First-principles data

* MgLa3Al2 (space group P-3m1), (11-20)-oriented surface, 8.0 Å thick film: SOGGA (remark: doubtful: it includes the strain energy of another functional's geometry) surface energy 1.0 J/m2
* Pt (space group Fm-3m), (311) surface, 4.7 Å film: MACE-MPA-0 (machine-learned potential) surface energy 1.9 J/m2; vs experiment: Pt (Fm-3m): mean surface energy 2.28 J/m² (solid at melting point)
* Ni2B (dinickel boride) (space group Pnma), (001)-oriented surface, 6.2 Å thick film: r2SCAN+rVV10 surface energy 2.7 J/m2
* ScZn2Ga2 (space group I4/mmm), (100) surface, 5.9 Å film: HISS (remark: doubtful: it includes the strain energy of another functional's geometry) surface energy 1.4 J/m2
* NbW3Mo2 (space group P4/mmm), (110)-oriented surface, 8.9 Å thick film: r²SCAN surface energy 3.1 J/m2
* GaAlSb2 (space group Pmn21), (100) surface, 8.7 Å film: GGA-PBEsol surface energy 0.5 J/m2
* CsNaPo (space group P4/nmm), (100)-oriented surface, 10.7 Å thick film: HSE surface energy 0.2 J/m2
* CaRu4Sn6 (space group I-42m), (001)-oriented surface, 14.7 Å thick film: r²SCAN surface energy 1.5 J/m2
* HfNb2CN2 (space group I4mm), (110) surface, 6.7 Å film: GGA-PBEsol surface energy 1.7 J/m2
* ScSbSe (space group P4/nmm), (110)-oriented surface, 5.4 Å thick film: HISS (remark: doubtful: it includes the strain energy of another functional's geometry) surface energy 0.5 J/m2
* V2Se3 (space group Cm), (010)-oriented surface, 10.3 Å thick film: r²SCAN (remark: doubtful: the reference from which the result counts may be unsound) surface energy -0.4 J/m2
* LuCuAs2 (space group P4/nmm), (100) surface, 9.5 Å film: HSE (remark: doubtful: it includes the strain energy of another functional's geometry) surface energy 1.3 J/m2
* CdHg2Te3 (space group F222), (110)-oriented surface, 6.0 Å thick film: LDA (remark: doubtful: it includes the strain energy of another functional's geometry) surface energy 0.1 J/m2
* Ti2Ta2Zn (space group Fmmm), (100)-oriented surface, 3.5 Å thick film: LDA (remark: doubtful: it includes the strain energy of another functional's geometry) surface energy 2.6 J/m2
* GeSiO4 (space group P21/c), (001) surface, 7.0 Å film: r²SCAN surface energy 1.9 J/m2
* Rb2TeO2F4 (space group I4/m), (101)-oriented surface, 10.2 Å thick film: GGA-PBEsol surface energy 0.1 J/m2
* InSnSb (space group P3m1), (11-20)-oriented surface, 10.7 Å thick film: r2SCAN+SOC (remark: doubtful: it includes the strain energy of another functional's geometry) surface energy 0.4 J/m2
* Na2TlAs (space group P2_1/m), (010)-oriented surface, 6.8 Å thick film: r²SCAN surface energy 0.4 J/m2
* Au2Cu3In (space group P-62m), (10-10)-oriented surface, 12.7 Å thick film: optPBE-vdW (remark: doubtful: it includes the strain energy of another functional's geometry) surface energy 0.9 J/m2
* CsRb4Br5 (space group I4/mmm), (110)-oriented surface, 10.4 Å thick film: r2SCAN+SOC (remark: doubtful: it includes the strain energy of another functional's geometry) surface energy 0.1 J/m2
* SnGe8C (space group R3m), (11-20)-oriented surface, 5.9 Å thick film: HSE (remark: doubtful: it includes the strain energy of another functional's geometry) surface energy 0.6 J/m2
* Mg2ZnO3 (space group Cmc2_1), (110)-oriented surface, 9.8 Å thick film: revTPSS (remark: doubtful: it includes the strain energy of another functional's geometry) surface energy 1.2 J/m2
* TiW4 (space group I4/m), (110)-oriented surface, 19.9 Å thick film: HSE (remark: doubtful: it includes the strain energy of another functional's geometry) surface energy 4.2 J/m2
* W4B3 (space group C2/m), (110) surface, 11.8 Å film: GGA-PBEsol surface energy 3.9 J/m2